Simulation summary

Ti (P63/mmc), O trapped at a vacancy, O next to 5 Ti
functional: r²SCAN
lowest of the three local vibrational mode energies of O (host atoms fixed): 47 meV
ħω_2 of O in the frozen host (ω_1 ≤ ω_2 ≤ ω_3): 59 meV
highest of the three localised-mode energies of oxygen (frozen host): 60 meV

W (Im-3m), O trapped at a vacancy, O next to 5 W
functional: r²SCAN
lowest of the three local vibrational mode energies of O (host atoms fixed): 41 meV
ħω_2 of O in the frozen host (ω_1 ≤ ω_2 ≤ ω_3): 41 meV
highest of the three localised-mode energies of oxygen (frozen host): 63 meV